| formula | system | theory | remark | E − E(AbbA BcA) [meV per unit cell] | interlayer gap Δz between the interfacial atomic planes [Å] | electrostatic potential jump from the vacuum below to the vacuum above [mV] |
|---|---|---|---|---|---|---|
| a parallel bilayer of CdCl2 on GaSe in AbbA AbC stacking | sites lettered from the bottom, anions in capitals, strained to a common lattice | LDA | not checked against measurements | 47.68 | 3.675 | 9.7 |